Formula  Symmetry  Case  Functional  Result
α-quartz SiO2  -  uniaxial strain ∥ [0001]: +2.4%  PBEsol+D3  ΔE vs. the undeformed cell 2.600 meV/atom; uniaxial stress (+ tensile, − compressive) 2.817 GPa
cubic ZnS  -  (001) in-plane biaxial strain of +2%, no out-of-plane cell relaxation  PBEsol+D3  ΔE vs. the undeformed cell 8.538 meV/atom; mean biaxial stress (tension positive) 3.349 GPa
B1 SrSe  -  uniaxial strain ∥ [001]: +0.75%  PET-OMAD-S (machine-learned potential)  ΔE vs. the undeformed cell 0.474 meV/atom; uniaxial stress (+ tensile, − compressive) 0.677 GPa
rutile SnO2  #136  biaxially strained by +1.5% in the (001) plane  revPBE+D3(BJ)  ΔE vs. the undeformed cell 4.187 meV/atom; mean biaxial stress (tension positive) 3.482 GPa
ZnSe  -  uniaxial strain ∥ [111]: -1%  MACE-MPA-0 (machine-learned potential)  ΔE vs. the undeformed cell 0.689 meV/atom; uniaxial stress (+ tensile, − compressive) -0.922 GPa
SiGe  P-3m1  +2% biaxial strain in the (0001) plane  DFT (r2SCAN)  ΔE vs. the undeformed cell 10.83 meV/atom; mean biaxial stress (tension positive) 4.037 GPa
TiSi2C3  #156  biaxially strained by -1.5% in the (0001) plane  DFT (LDA)  ΔE vs. the undeformed cell 7.715 meV/atom; mean biaxial stress (tension positive) -7.792 GPa
Hf2Au  #139  biaxially strained by +1.6% in the (001) plane  PET-OMAD-S (machine-learned potential)  ΔE vs. the undeformed cell 1.798 meV/atom; mean biaxial stress (tension positive) 0.924 GPa
LiI  Fm-3m  -0.75% biaxial strain in the (001) plane  DFT-PBEsol  ΔE vs. the undeformed cell 0.517 meV/atom; mean biaxial stress (tension positive) -0.380 GPa
beta-Li3Sb  -  uniaxial strain ∥ [110]: -0.8%  MACE-MPA-0 (machine-learned potential)  ΔE vs. the undeformed cell 0.233 meV/atom; uniaxial stress (+ tensile, − compressive) -0.529 GPa
3R-CaSi2  R-3m  +2.4% uniaxial strain along [11-20]  PET-OMat-S (machine-learned potential)  ΔE vs. the undeformed cell 4.441 meV/atom; uniaxial stress (+ tensile, − compressive) 2.497 GPa
Pt2Al3  #164  biaxially strained by -1.5% in the (0001) plane  MEAM (force field)  ΔE vs. the undeformed cell 7.678 meV/atom; mean biaxial stress (tension positive) -5.146 GPa
K2PtBr4  #123  (001) in-plane biaxial strain of +2%, no out-of-plane cell relaxation  LAK  ΔE vs. the undeformed cell 2.876 meV/atom; mean biaxial stress (tension positive) 0.727 GPa
AlBNP  #156  +1% strain along [11-20], no Poisson relaxation  PET-OMat-S (machine-learned potential)  ΔE vs. the undeformed cell 1.068 meV/atom; uniaxial stress (+ tensile, − compressive) 3.078 GPa
niningerite (MgS)  -  (001) in-plane biaxial strain of +2%, no out-of-plane cell relaxation  PET-OMat-S (machine-learned potential)  ΔE vs. the undeformed cell 7.309 meV/atom; mean biaxial stress (tension positive) 3.166 GPa
1T-PdTe2  -  biaxially strained by +0.8% in the (0001) plane  SevenNet-0 (machine-learned potential)  ΔE vs. the undeformed cell 0.528 meV/atom; mean biaxial stress (tension positive) 0.416 GPa
Pt  -  uniaxial strain ∥ [110]: -0.8%  EAM (force field)  ΔE vs. the undeformed cell 0.330 meV/atom; uniaxial stress (+ tensile, − compressive) -0.893 GPa
Al2AsSb  P-4m2  -1.2% uniaxial strain along [001]  PET-OMat-S (machine-learned potential)  ΔE vs. the undeformed cell 0.774 meV/atom; uniaxial stress (+ tensile, − compressive) -0.732 GPa
O3-NaScO2  #166  biaxially strained by +1% in the (0001) plane  DFT (r2SCAN)  ΔE vs. the undeformed cell 2.287 meV/atom; mean biaxial stress (tension positive) 3.286 GPa
NaInSe2  #166  (0001) in-plane biaxial strain of +3.6%, no out-of-plane cell relaxation  PBE+rVV10L  ΔE vs. the undeformed cell 20.03 meV/atom; mean biaxial stress (tension positive) 3.415 GPa
NaCl  -  uniaxial strain ∥ [110]: +0.8%  PET-OMat-S (machine-learned potential)  ΔE vs. the undeformed cell 0.162 meV/atom; uniaxial stress (+ tensile, − compressive) 0.276 GPa
rutile GeO2  -  (001) in-plane biaxial strain of +3%, no out-of-plane cell relaxation  MACE-MPA-0 (machine-learned potential)  ΔE vs. the undeformed cell 19.40 meV/atom; mean biaxial stress (tension positive) 9.563 GPa
Cs2PbCl6  Fm-3m  -1.2% biaxial strain in the (001) plane  PET-MAD-S 1.6+D3(BJ) (machine-learned potential)  ΔE vs. the undeformed cell 0.754 meV/atom; mean biaxial stress (tension positive) -0.288 GPa
cubic Mg2Sn  -  biaxially strained by -1.5% in the (001) plane  PET-MAD-S 1.6 (machine-learned potential)  ΔE vs. the undeformed cell 3.340 meV/atom; mean biaxial stress (tension positive) -1.436 GPa
cubic Rb2Se  -  (001) in-plane biaxial strain of +2.4%, no out-of-plane cell relaxation  DFT-PBE  ΔE vs. the undeformed cell 4.262 meV/atom; mean biaxial stress (tension positive) 0.729 GPa
LiZnN  #216  biaxially strained by -1.5% in the (111) plane  DFT (LDA)  ΔE vs. the undeformed cell 3.909 meV/atom; mean biaxial stress (tension positive) -4.586 GPa
LiAlSi  #216  biaxially strained by -1% in the (110) plane  PBEsol+D3(BJ)  ΔE vs. the undeformed cell 1.846 meV/atom; mean biaxial stress (tension positive) -1.785 GPa
AlBNAs  #160  (0001) in-plane biaxial strain of -3%, no out-of-plane cell relaxation  PET-OMat-S (machine-learned potential)  ΔE vs. the undeformed cell 28.50 meV/atom; mean biaxial stress (tension positive) -12.70 GPa
ordered In0.5Ga0.5N  #166  biaxially strained by -3% in the (0001) plane  PBE+D3  ΔE vs. the undeformed cell 29.78 meV/atom; mean biaxial stress (tension positive) -14.84 GPa
rhombohedral Al4C3  -  biaxially strained by -0.5% in the (0001) plane  DFT-PBE  ΔE vs. the undeformed cell 0.789 meV/atom; mean biaxial stress (tension positive) -2.147 GPa
CsCl-type ScAg  -  +3% strain along [001], no Poisson relaxation  PET-OMAD-S (machine-learned potential)  ΔE vs. the undeformed cell 5.455 meV/atom; uniaxial stress (+ tensile, − compressive) 2.945 GPa
matlockite-type CaFCl  -  (001) in-plane biaxial strain of +3%, no out-of-plane cell relaxation  optB88-vdW  ΔE vs. the undeformed cell 13.74 meV/atom; mean biaxial stress (tension positive) 3.967 GPa